compound	space group	case	functional	remark	highest-frequency Γ mode without LO–TO splitting [1/cm]
tetragonal Sr2Ca2Ru4SiGe3	I4mm	+2.4% biaxial strain in the (001) plane, other dimensions held	DFT (r2SCAN)	without LO-TO splitting	344
cubic MgHfIrGa	F-43m	-	DFT (LDA)	without LO-TO splitting	317
monoclinic CdAlSiN3	P21	-1.5% biaxial strain in the (100) plane	hybrid DFT (HSE06)	without LO-TO splitting	936
GeSe2	R-3m	-	rVV10	without LO-TO splitting	244
wurtz-stannite copper zinc silicon sulfide	-	at 5 GPa	DFT (r2SCAN)	without LO-TO splitting	546
rhombohedral Y6SbO12	R-3	-	DFT (r2SCAN)	without LO-TO splitting	684
KO3	P21	-	HSE12	doubtful: differences from other cells or methods may come from unequal k-meshes, smearings or other settings; without LO-TO splitting	1170
Z phase (NbCrN)	-	+1% uniaxial strain along [001]	DFT (r2SCAN)	without LO-TO splitting	569